| Formula | Space group | Case | Theory | Remark | Maximum zone-center phonon frequency (no LO-TO splitting) [1/cm] |
|---|---|---|---|---|---|
| Cs2MgSiS4 | I-42m | - | DFT (PBEsol) | without LO-TO splitting | 496 |
| TeP2O6F2 | P-3 | -0.5% biaxial strain in the (0001) plane | rVV10 | without LO-TO splitting | 1001 |